Simulation summary

tetragonal Ca2Pt3InGa4 (space group P-4m2, No. 115), neutral vacant Pt site (8-fold site), simulation box of 30 atoms by r²SCAN => density of states within about 0.4 eV of the Fermi level 0.433 states/eV per atom
tetragonal MgPt9Al2 (space group P4/mmm, No. 123), neutral vacant Pt site (site 1 of 4), simulation box of 48 atoms by r²SCAN => density of states within about 0.4 eV of the Fermi level 0.636 states/eV per atom